First-principles data

Task: estimate the ωB97M-V//ωB97X-D3(BJ) result for the gas-phase dissociative ionization e⁻ + Hf(NMe2)3(OiPr) → Hf(NMe2)3 + OiPr⁺ (rearranged) + 2 e⁻ (remark: not checked against measurements).
Answer: thermochemical threshold energy at 0 K 10.98 eV

Q: What does PBE0-D3(BJ)//ωB97X-D3(BJ) give for the gas-phase dissociative electron attachment e⁻ + Si(O)HBr → SiOBr⁻ + H (remark: not checked against measurements)?
A: The thermochemical threshold energy at 0 K is 0.18 eV.

Task: estimate the r²SCAN-D4//ωB97X-D3(BJ) result for the gas-phase ion-pair formation e⁻ + AlCl3(NCMe) → AlCl3⁻ + MeCN⁺ + e⁻ (NCMe: acetonitrile) (remark: not checked against measurements).
Answer: thermochemical threshold energy at 0 K 11.48 eV

Q: What does CCSD(T)//ωB97X-D3(BJ) give for the gas-phase dissociative electron attachment e⁻ + Ge(O)H → GeH + O⁻ (remark: not checked against measurements)?
A: The thermochemical threshold energy at 0 K is 3.18 eV.

Task: estimate the ωB97M-V//ωB97X-D3(BJ) result for the gas-phase dissociative ionization e⁻ + SiEt(OMe) → SiEt + OCH3⁺ (rearranged) + 2 e⁻ (remark: not checked against measurements).
Answer: thermochemical threshold energy at 0 K 11.89 eV

Q: What does B2GP-PLYP-D3(BJ)//ωB97X-D3(BJ) give for the gas-phase dissociative ionization e⁻ + CHI2 → CHI + I⁺ + 2 e⁻ (remark: not checked against measurements; a ground state's spin is unsure)?
A: The thermochemical threshold energy at 0 K is 12.82 eV.

Task: estimate the CCSD(T)//ωB97X-D3(BJ) result for the electron-induced heterolytic cleavage GeF3Cl → GeF3⁺ + Cl⁻ in the gas phase (remark: not checked against measurements).
Answer: thermochemical threshold energy at 0 K 10.58 eV

Task: estimate the ωB97M-V//ωB97X-D3(BJ) result for the gas-phase dissociative ionization e⁻ + GaH2Me → GaH2⁺ + CH3 + 2 e⁻ (remark: not checked against measurements).
Answer: thermochemical threshold energy at 0 K 10.18 eV

Task: estimate the PBE0-D3(BJ)//ωB97X-D3(BJ) result for the dissociative ionization channel e⁻ + Li(OAc) → OAc⁺ + Li + 2e⁻ (gas phase, rearranged cation) (remark: not checked against measurements).
Answer: thermochemical threshold energy at 0 K 12.76 eV

Q: What does B2GP-PLYP-D3(BJ)//ωB97X-D3(BJ) give for the electron-induced heterolytic cleavage SnF4(OH2) → SnF3(OH2)⁺ + F⁻ in the gas phase (remark: not checked against measurements)?
A: The thermochemical threshold energy at 0 K is 9.59 eV.

Task: estimate the B2GP-PLYP-D3(BJ)//ωB97X-D3(BJ) result for the gas-phase dissociative ionization e⁻ + Sc(SiMe3)Cl2 → Sc(SiMe3)Cl⁺ (rearranged) + Cl + 2 e⁻ (remark: not checked against measurements).
Answer: thermochemical threshold energy at 0 K 11.12 eV

Task: estimate the CCSD(T)//ωB97X-D3(BJ) result for the gas-phase dissociative ionization e⁻ + SiH2FBr → SiH2Br + F⁺ + 2 e⁻ (remark: not checked against measurements).
Answer: thermochemical threshold energy at 0 K 23.87 eV

Task: estimate the r²SCAN-D4//ωB97X-D3(BJ) result for the gas-phase dissociative electron attachment e⁻ + GeMe3(acac) → GeMe2(acac)⁻ (rearranged) + CH3 (acac: acetylacetonato) (remark: not checked against measurements).
Answer: thermochemical threshold energy at 0 K 0.92 eV

Task: estimate the CCSD(T)//ωB97X-D3(BJ) result for the gas-phase dissociative electron attachment e⁻ + BH2(SiMe3) → BH(SiMe3) + H⁻ (remark: not checked against measurements).
Answer: thermochemical threshold energy at 0 K 3.54 eV

Task: estimate the ωB97M-V//ωB97X-D3(BJ) result for gas-phase dissociative attachment (e + SiF(OH)3 → OH + SiF(OH)2⁻) (remark: not checked against measurements).
Answer: thermochemical threshold energy at 0 K 4.14 eV

Q: What does CCSD(T)//ωB97X-D3(BJ) give for the gas-phase dissociative electron attachment e⁻ + GaHMeCl → GaHMe⁻ + Cl (remark: not checked against measurements)?
A: The thermochemical threshold energy at 0 K is 3.59 eV.

Q: What does CCSD(T)//ωB97X-D3(BJ) give for the gas-phase dissociative ionization e⁻ + iPrNH2 → CH3CHNH2 + CH3⁺ + 2 e⁻ (parent molecule: isopropylamine)?
A: The thermochemical threshold energy at 0 K is 13.32 eV.

Q: What does CCSD(T)//ωB97X-D3(BJ) give for electron-induced dipolar dissociation (DD) of an isolated SbCl molecule into Sb⁺ and Cl⁻ (remark: not checked against measurements; an atom's spin-orbit lowering may be too small)?
A: The thermochemical threshold energy at 0 K is 8.17 eV.

Task: estimate the B2GP-PLYP-D3(BJ)//ωB97X-D3(BJ) result for the gas-phase dissociative electron attachment e⁻ + Si(nPr)Cl → SiCl⁻ + nPr (remark: not checked against measurements).
Answer: thermochemical threshold energy at 0 K 1.74 eV

Q: What does PBE0-D3(BJ)//ωB97X-D3(BJ) give for the reaction MoO2HCl(g) + e⁻ → MoO2H(g) + Cl⁻(g) (remark: not checked against measurements)?
A: The thermochemical threshold energy at 0 K is 0.94 eV.

Q: What does CCSD(T)//ωB97X-D3(BJ) give for the V⁻ + NH2 channel in DEA to V(NH2) in the gas phase (remark: not checked against measurements)?
A: The thermochemical threshold energy at 0 K is 2.99 eV.

Q: What does CCSD(T)//ωB97X-D3(BJ) give for the gas-phase ion-pair formation e⁻ + TeOF → TeF⁺ + O⁻ + e⁻ (remark: not checked against measurements)?
A: The thermochemical threshold energy at 0 K is 11.66 eV.

Q: What does B2GP-PLYP-D3(BJ)//ωB97X-D3(BJ) give for the gas-phase reaction e + AlH2Br → AlH2 + Br⁺ + 2e (remark: not checked against measurements)?
A: The thermochemical threshold energy at 0 K is 16.07 eV.

Q: What does ωB97M-V//ωB97X-D3(BJ) give for the gas-phase electron-impact dissociative ionization e + W(CO)3(N2) → W(CO)3⁺ + N2 + 2e (remark: not checked against measurements; far from the other functionals)?
A: The thermochemical threshold energy at 0 K is 8.71 eV.

Task: estimate the B2GP-PLYP-D3(BJ)//ωB97X-D3(BJ) result for the electron-induced heterolytic cleavage SiFClBrI → SiClBrI⁺ + F⁻ in the gas phase (remark: not checked against measurements).
Answer: thermochemical threshold energy at 0 K 10.43 eV

Q: What does ωB97M-V//ωB97X-D3(BJ) give for the gas-phase ion-pair formation e⁻ + GaMeF2 → GaMeF⁺ + F⁻ + e⁻ (remark: not checked against measurements)?
A: The thermochemical threshold energy at 0 K is 9.39 eV.

Q: What does PBE0-D3(BJ)//ωB97X-D3(BJ) give for the gas-phase dissociative electron attachment e⁻ + BMe(NH2) → BMe + NH2⁻ (remark: not checked against measurements)?
A: The thermochemical threshold energy at 0 K is 4.28 eV.

Task: estimate the r²SCAN-D4//ωB97X-D3(BJ) result for the gas-phase dissociative electron attachment e⁻ + AlMe2(OH2) → AlMe(OH2) + CH3⁻ (remark: not checked against measurements).
Answer: thermochemical threshold energy at 0 K 2.35 eV

Task: estimate the B2GP-PLYP-D3(BJ)//ωB97X-D3(BJ) result for the gas-phase ion-pair formation e⁻ + SnMe3(vinyl) → SnMe3⁺ + C2H3⁻ + e⁻ (remark: not checked against measurements).
Answer: thermochemical threshold energy at 0 K 9.01 eV

Task: estimate the r²SCAN-D4//ωB97X-D3(BJ) result for e + GeCl2Br2 → Cl + GeClBr2+ + 2e (dissociative ionization, gas phase) (remark: not checked against measurements).
Answer: thermochemical threshold energy at 0 K 11.91 eV

Q: What does B2GP-PLYP-D3(BJ)//ωB97X-D3(BJ) give for the gas-phase dissociative ionization e⁻ + InCl2(OPh) → InCl(OPh) + Cl⁺ + 2 e⁻ (remark: not checked against measurements)?
A: The thermochemical threshold energy at 0 K is 16.47 eV.

Q: What does r²SCAN-D4//ωB97X-D3(BJ) give for the gas-phase dissociative ionization e⁻ + ZrCpBr → ZrBr + Cp⁺ + 2 e⁻ (remark: not checked against measurements; a ground state's spin is unsure)?
A: The thermochemical threshold energy at 0 K is 12.96 eV.